SiI2 on Si-terminated HfSi(210) (b < c < a setting) was studied in rev-vdW-DF2, where its ΔZPVE on adsorption equals 0.02 eV, its net QTAIM charge on the adsorbate equals -0.66 e, its ΔΦ_ads at an area of 1.07 nm² per adsorbate equals 0.22 eV and its maximum harmonic vibrational wavenumber of the adsorbate equals 277 cm^-1.
Pt(111) with adsorbed (CH3)2NNH2 was studied in rev-vdW-DF2, where its ΔZPVE on adsorption equals 0.05 eV, its net QTAIM charge on the adsorbate equals 0.44 e, its ΔΦ_ads at an area of 1.29 nm² per adsorbate equals -1.24 eV and its maximum harmonic vibrational wavenumber of the adsorbate equals 3348 cm^-1.
Ni(EtCp)2 adsorbed on Al-terminated NiAl(100) was studied in rev-vdW-DF2, where its ΔZPVE on adsorption equals -0.03 eV, its net QTAIM charge on the adsorbate equals -1.42 e, its ΔΦ_ads at an area of 1.49 nm² per adsorbate equals -0.32 eV and its maximum harmonic vibrational wavenumber of the adsorbate equals 3149 cm^-1.
C2H4 adsorbed on the Al-terminated Ni2Al3(10-11) surface was studied in rev-vdW-DF2, where its ΔZPVE on adsorption equals 0.02 eV, its net QTAIM charge on the adsorbate equals -1.34 e, its ΔΦ_ads at an area of 1.21 nm² per adsorbate equals 0.18 eV and its maximum harmonic vibrational wavenumber of the adsorbate equals 2954 cm^-1.
Co(EtCp)2 adsorbed on Co/Si-terminated CoSi2(110) was studied in rev-vdW-DF2, where its ΔZPVE on adsorption equals 0.1 eV, its net QTAIM charge on the adsorbate equals 0.60 e, its ΔΦ_ads at an area of 1.62 nm² per adsorbate equals -1.95 eV and its maximum harmonic vibrational wavenumber of the adsorbate equals 3144 cm^-1.
Hf/N-terminated HfN(100) with adsorbed HfI3 was studied in rev-vdW-DF2, where its ΔZPVE on adsorption equals 0.02 eV, its net QTAIM charge on the adsorbate equals -0.55 e, its ΔΦ_ads at an area of 1.03 nm² per adsorbate equals 0.83 eV and its maximum harmonic vibrational wavenumber of the adsorbate equals 163 cm^-1.
the adsorption system BH2OC(CH3)(CHC(CH3)(O)) on iridium (100) was studied in rev-vdW-DF2 (remark: a bond is so stretched that an adsorbate may be little more than its pieces; a lower, chelated state may have been missed; some starts fell apart, so it may be short-lived), where its ΔZPVE on adsorption equals -0.15 eV, its net QTAIM charge on the adsorbate equals -0.43 e, its ΔΦ_ads at an area of 1.19 nm² per adsorbate equals -0.88 eV and its maximum harmonic vibrational wavenumber of the adsorbate equals 3067 cm^-1.
Within rev-vdW-DF2, N2 adsorbed on Al/Cu-terminated θ-CuAl2(101) is found to have a ΔZPVE on adsorption of 0.01 eV, a net QTAIM charge on the adsorbate of -0.03 e, a ΔΦ_ads at an area of 1.41 nm² per adsorbate of -0.01 eV and a maximum harmonic vibrational wavenumber of the adsorbate of 2342 cm^-1.
CH3CHCH2 on Al-terminated D0₂₃-ZrAl3(110) was studied in rev-vdW-DF2, where its ΔZPVE on adsorption equals 0.01 eV, its net QTAIM charge on the adsorbate equals -1.35 e, its ΔΦ_ads at an area of 1.47 nm² per adsorbate equals 0.17 eV and its maximum harmonic vibrational wavenumber of the adsorbate equals 2966 cm^-1.